First-principles data

crystal	space group	system	functional	remark	result	experiment
CoKO₂	Cmme	+3% biaxial strain in the (001) plane	LDA	doubtful	hole effective mass (harmonic mean over directions) 9.210 m_e	-
Ge₅SiN₈	R-3m	-3.6% uniaxial strain along [1-100]	PBEsol	doubtful	hole effective mass (harmonic mean over directions) 0.782 m_e	-
In₄HgMgS₈	F-43m	+4.5% biaxial strain in the (110) plane, other dimensions held	GLLB-SC	-	hole effective mass (harmonic mean over directions) 1.126 m_e	-
Li₃AgH₈N₄	I-4	-	revPBE	doubtful	hole effective mass (harmonic mean over directions) 2.597 m_e	-
Ag₂S	Pn-3m	-	WC	-	hole effective mass (harmonic mean over directions) 0.624 m_e	Ag2S (α, acanthite, P21/c): hole mass 1.096 m_e (polycrystal)
PbMg₂GeO₄	Cm	-	r2SCAN	doubtful	hole effective mass (harmonic mean over directions) 1.506 m_e	-
WMo3S8	-	sheet	r2SCAN	-	hole effective mass (harmonic mean over directions) 2.528 m_e	-
Mo₄SSe₇	Cm	+2.4% biaxial strain in the (100) plane	GFN1-xTB (tight binding)	-	hole effective mass (harmonic mean over directions) 1.249 m_e; ΔE vs. the undeformed cell 10.94 meV per atom; average in-plane normal stress (+ tensile, − compressive) 3.522 GPa	-